Simulation summary

SrAg5Al2 (space group Immm) was studied in r2SCAN, where its plasma frequency equals 5.73 eV, its rms Fermi velocity equals 8.02 ×10⁵ m/s, its resistivity times mean free path equals 12.8 ×10⁻¹⁶ Ω m², its lowest plasma frequency equals 4.51 eV, its highest plasma frequency equals 6.31 eV and its resistivity times mean free path along best axis equals 10.8 ×10⁻¹⁶ Ω m².
Within r2SCAN, SrCuZn2Al (space group Imm2) is found to have a plasma frequency of 5.74 eV, a rms Fermi velocity of 7.01 ×10⁵ m/s, a resistivity times mean free path of 11.3 ×10⁻¹⁶ Ω m², a lowest plasma frequency of 4.98 eV, a highest plasma frequency of 6.14 eV and a resistivity times mean free path along best axis of 9.70 ×10⁻¹⁶ Ω m².
ZnSbN (space group Cm) was studied in r2SCAN+rVV10, where its plasma frequency equals 4.66 eV, its rms Fermi velocity equals 11.0 ×10⁵ m/s, its resistivity times mean free path equals 27.7 ×10⁻¹⁶ Ω m², its lowest plasma frequency equals 0.06 eV, its highest plasma frequency equals 7.14 eV and its resistivity times mean free path along best axis equals 13.3 ×10⁻¹⁶ Ω m².
Within r2SCAN, LaPtAuGa2 (space group P4/nmm, No. 129) is found to have a plasma frequency of 4.40 eV, a rms Fermi velocity of 5.54 ×10⁵ m/s, a resistivity times mean free path of 14.7 ×10⁻¹⁶ Ω m², a lowest plasma frequency of 1.77 eV, a highest plasma frequency of 5.24 eV and a resistivity times mean free path along best axis of 10.4 ×10⁻¹⁶ Ω m².
Within r2SCAN, Cu4AgAu (space group F-43m, No. 216) is found to have a plasma frequency of 6.86 eV, a rms Fermi velocity of 8.97 ×10⁵ m/s and a resistivity times mean free path of 9.65 ×10⁻¹⁶ Ω m².
Within r2SCAN, CrNi (space group P4/mmm, No. 123) is found to have a plasma frequency of 4.12 eV, a rms Fermi velocity of 3.12 ×10⁵ m/s, a resistivity times mean free path of 9.73 ×10⁻¹⁶ Ω m², a lowest plasma frequency of 3.66 eV, a highest plasma frequency of 4.92 eV and a resistivity times mean free path along best axis of 6.74 ×10⁻¹⁶ Ω m².
Mo3Mn3N (space group Fd-3m) was studied in r2SCAN, where its plasma frequency equals 1.90 eV, its rms Fermi velocity equals 2.22 ×10⁵ m/s, its resistivity times mean free path equals 32.1 ×10⁻¹⁶ Ω m² and its spin polarisation of current equals 33 %.
CrFe14Al (space group P4/mmm) was studied in r2SCAN, where its plasma frequency equals 3.81 eV, its rms Fermi velocity equals 3.16 ×10⁵ m/s, its resistivity times mean free path equals 13.9 ×10⁻¹⁶ Ω m², its lowest plasma frequency equals 3.76 eV, its highest plasma frequency equals 3.90 eV and its resistivity times mean free path along best axis equals 13.3 ×10⁻¹⁶ Ω m².
MnRh2Al3 (space group P4/mmm, No. 123) was studied in r2SCAN, where its plasma frequency equals 4.36 eV, its rms Fermi velocity equals 6.36 ×10⁵ m/s, its resistivity times mean free path equals 17.4 ×10⁻¹⁶ Ω m², its lowest plasma frequency equals 4.12 eV, its highest plasma frequency equals 4.81 eV and its resistivity times mean free path along best axis equals 15.7 ×10⁻¹⁶ Ω m².
Mg2Pt3Ga5 (space group Cmc2_1, No. 36) was studied in r2SCAN, where its plasma frequency equals 4.05 eV, its rms Fermi velocity equals 4.86 ×10⁵ m/s, its resistivity times mean free path equals 16.4 ×10⁻¹⁶ Ω m², its lowest plasma frequency equals 3.41 eV, its highest plasma frequency equals 5.06 eV and its resistivity times mean free path along best axis equals 11.2 ×10⁻¹⁶ Ω m².
LaScAu2Ga2 (space group P-3m1, No. 164) was studied in r2SCAN, where its plasma frequency equals 3.81 eV, its rms Fermi velocity equals 5.98 ×10⁵ m/s, its resistivity times mean free path equals 21.6 ×10⁻¹⁶ Ω m², its lowest plasma frequency equals 3.23 eV, its highest plasma frequency equals 4.07 eV and its resistivity times mean free path along best axis equals 20.3 ×10⁻¹⁶ Ω m².
Y4Ir7Ga6 (space group Im-3m, No. 229) was studied in r2SCAN, where its plasma frequency equals 2.91 eV, its rms Fermi velocity equals 3.42 ×10⁵ m/s and its resistivity times mean free path equals 22.5 ×10⁻¹⁶ Ω m².
Within r2SCAN, SrCu2Ga5 (space group Immm, No. 71) is found to have a plasma frequency of 5.48 eV, a rms Fermi velocity of 8.70 ×10⁵ m/s, a resistivity times mean free path of 14.8 ×10⁻¹⁶ Ω m², a lowest plasma frequency of 4.81 eV, a highest plasma frequency of 6.29 eV and a resistivity times mean free path along best axis of 11.5 ×10⁻¹⁶ Ω m².
Within r2SCAN, NdPdSn (space group Pnma) is found to have a plasma frequency of 3.31 eV, a rms Fermi velocity of 3.98 ×10⁵ m/s, a resistivity times mean free path of 19.4 ×10⁻¹⁶ Ω m², a lowest plasma frequency of 2.94 eV, a highest plasma frequency of 3.83 eV and a resistivity times mean free path along best axis of 13.5 ×10⁻¹⁶ Ω m².
Within r2SCAN, InTaSe2 (space group P-6m2, No. 187) is found to have a plasma frequency of 2.45 eV, a rms Fermi velocity of 3.84 ×10⁵ m/s, a resistivity times mean free path of 33.2 ×10⁻¹⁶ Ω m², a lowest plasma frequency of 2.33 eV, a highest plasma frequency of 2.52 eV and a resistivity times mean free path along best axis of 29.3 ×10⁻¹⁶ Ω m².
Within r2SCAN, Sr2Ca7 (space group P-62m, No. 189) is found to have a plasma frequency of 2.59 eV, a rms Fermi velocity of 3.19 ×10⁵ m/s, a resistivity times mean free path of 25.7 ×10⁻¹⁶ Ω m², a lowest plasma frequency of 2.56 eV, a highest plasma frequency of 2.65 eV and a resistivity times mean free path along best axis of 25.1 ×10⁻¹⁶ Ω m².